Simulation summary

1. cubic Mo [Im-3m], random distribution of W on the Mo sublattice, 6.0 per 100 lattice sites: PBEsol shortest distance from W to the nearest W 2.70 Å, shortest distance from W to the nearest Mo 2.70 Å, shortest distance from Mo to the nearest Mo 2.70 Å